Calculated properties

* transition state of the gas-phase oxidative addition WCp2 + H2O → WHCp2(OH), reaction path with 2S+1 = 1: ωB97X-D3(BJ) length of the breaking O–H bond 1.25 Å, Mayer bond order for the O-H bond being cleaved 0.44, r_W–O (forming bond) 2.23 Å, BO_Mayer(W–O) of the forming bond 0.46, r_W–H (forming bond) 1.82 Å, BO_Mayer(W–H) of the forming bond 0.45
* gas-phase oxidative addition Rh(C2H4)(acac) + H2O → RhH(C2H4)(acac)(OH), acac: acetylacetonate: ωB97X-D3(BJ) (remark: a species has a lower, rearranged form) d(O–H) of the broken bond in the product 2.66 Å, residual O···H Mayer bond order in the product after cleavage of that bond 0.00, d(Rh–O) of the new bond in the product 1.93 Å, Mayer bond order of the product's new rhodium–oxygen bond 0.93, d(Rh–H) of the new bond in the product 1.49 Å, Mayer bond order of the product's new rhodium–hydrogen bond 0.95
* transition state of the gas-phase oxidative addition MoCp2 + CH3OH → MoH(CH3O)Cp2, on the S = 1 surface: ωB97X-D3(BJ) length of the breaking O–H bond 1.64 Å, Mayer bond order for the O-H bond being cleaved 0.17, r_Mo–O (forming bond) 2.60 Å, BO_Mayer(Mo–O) of the forming bond 0.36, r_Mo–H (forming bond) 1.69 Å, BO_Mayer(Mo–H) of the forming bond 0.69
* gas-phase oxidative addition WCp2 + H2O → WHCp2(OH): ωB97X-D3(BJ) d(O–H) of the broken bond in the product 2.46 Å, residual O···H Mayer bond order in the product after cleavage of that bond 0.00, d(W–O) of the new bond in the product 2.04 Å, Mayer bond order of the product's new tungsten–oxygen bond 0.94, d(W–H) of the new bond in the product 1.70 Å, Mayer bond order of the product's new tungsten–hydrogen bond 0.90